Calculated properties

thermal ALD of Ni on Ni(111) using Ni(acac)2 and H2O, doses: 10 Pa for 2 s then 100 Pa for 10 s, with 5 s purges, acac: acetylacetonate
functional: a mean-field microkinetic model on rev-vdW-DF2 (worse than guessing on published processes)
remark: this model missed its lab check; may miss an oxide, with no Hubbard U; the model has no sink for the precursor's carbon, so any that stays limits growth; self-limited growth, with solid C favoured
net Ni growth per cycle (200 °C): 0.24 atoms/nm²

thermal ALD of NiSi on Ni/Si-terminated NiSi(010) (axes b < a < c) from NiCp(NO), then SiH4, doses: 10 Pa for 2 s then 100 Pa for 10 s, with 5 s purges
functional: a mean-field microkinetic model on RPBE//rev-vdW-DF2 (worse than guessing on published processes)
remark: this model missed its lab check; growth from the precursor alone may be false; the model has no sink for the precursor's carbon, so any that stays limits growth; no growth of NiSi, with solid Si3N4 favoured; that may be false, as this functional puts deposition too far uphill
net Ni growth per cycle (400 °C): 0.00 atoms/nm²
net Si growth per cycle (400 °C): 0.00 atoms/nm²